## ferroelectric lithium tantalate, Feᵢ defect
r2SCAN results
remark: a lower state may be missing; the guest may have taken a host atom's site
local moment on the Fe atom (charge +2, in its PAW sphere): 3.65 μB
local moment on the Fe atom (charge +1, in its PAW sphere): 3.23 μB